Calculations on an ordered monolayer of the phosphonic acid C6H6F9O3P (R-PO(OH)2 → RPO3H* + H*, R = 1H,1H,2H,2H-perfluorohexyl, H* on a surface anion) on bare monoclinic ZrO$_2$($\bar{1}$11) substrate (molecules packed at 2.25 per nm², 1 to a cell) with rev-vdW-DF2 (remark: this kind of calculation missed its lab check; protons moved, so the layer isn't quite the equation's product) yield a height of the monolayer's topmost atom above that of the uncoated surface, excluding hydrogen atoms of 6.9 Å.
With rev-vdW-DF2, we obtain for an ordered monolayer of the alcohol C8H18O (R-OH → RO* + ½ H2, R = octyl) on pristine (111) facet of Al (molecules packed at 4.15 per nm², 2 to a cell) (remark: this kind of calculation missed its lab check) a height of the monolayer's topmost atom above that of the uncoated surface, excluding hydrogen atoms of 9.1 Å.
Calculations on an ordered monolayer of the sulfonic acid C6H6O3S (R-SO3H → RSO3* + H*, R = phenyl, H* on a surface anion) on bare tetragonal SrTiO3(001), TiO2-ended (molecules packed at 3.3 per nm², 1 to a cell) with rev-vdW-DF2 (remark: this kind of calculation missed its lab check) yield a height of the monolayer's topmost atom above that of the uncoated surface, excluding hydrogen atoms of 6.4 Å.
Calculations on an ordered monolayer of the amine C4H11N (R-NH2 → RNH2*, R = butyl) on clean rutile TiO$_2$(110) (molecules packed at 2.61 per nm², 1 to a cell) with rev-vdW-DF2 (remark: this kind of calculation missed its lab check; sensitive to the slab's thickness) yield a height of the monolayer's topmost atom above that of the uncoated surface, excluding hydrogen atoms of 3.1 Å.
Calculations on an ordered monolayer of the phosphonic acid C11H26NO3P (R-PO(OH)2 → RPO3H* + ½ H2, R = 11-aminoundecyl) on pristine (100) facet of Cu (molecules packed at 3.94 per nm², 1 to a cell) with rev-vdW-DF2 (remark: this kind of calculation missed its lab check) yield a height of the monolayer's topmost atom above that of the uncoated surface, excluding hydrogen atoms of 13.2 Å.